DFT results

Within PW91, ordered Ga₀.₈Al₀.₂As (Cm) (+2% uniaxial strain along [010]) is found to have a theoretical band gap of 0.31 eV. In the lab, Ga0.8Al0.2As (alloy, F-43m) shows a band gap of 1.76 eV (film, low temperature, -400 mV bias, photocurrent onset).
Within DFT (LDA), Hf₂O₈VW (Cmmm) (+2% biaxial strain in the (100) plane, other dimensions held) is found to have a net moment of 0.25 μB per atom.
Within DFT (r2SCAN), Ba3WO6 (R-3) (+0.8% biaxial strain in the (0001) plane) is found to have a strain normal to the (0001) plane of -1.011 %.
AsBaCaI (Pmm2) was studied in hybrid DFT (HSE06), where its theoretical smallest direct gap equals 1.662 eV.
Within DFT (PBE), ordered PbS₀.₅Se₀.₅ (R3̄m) (-1% uniaxial strain along [1-100]) (remark: without LO-TO splitting) is found to have a top optical phonon of 183 cm⁻¹.
Within HSE06@PBE, SnSi5Ge6 (C2) (+3% uniaxial strain along [010]) (remark: doubtful: the step to a band edge, which was taken from another method's bands, may not hold here) is found to have a theoretical smallest direct gap of 0.895 eV.
Within TPSS, simple cubic Sb is found to have a bulk modulus of 59 GPa. Experiment gives Sb (trigonal, R-3m) a bulk modulus of 42 GPa.
Within DFT (PBEsol), Al2O3 (R-3) is found to have a lattice constant a of 4.832 Å, a lattice constant c of 13.49 Å, a density of 3.724 g/cm³, a mean distance to the nearest neighbour of 1.861 Å, a shortest distance from O to its first shell of neighbours of 1.845 Å and a longest distance from O to its first shell of neighbours of 2.017 Å. As measured, Al2O3 (phase not stated) has a density of 3.98 g/cm³.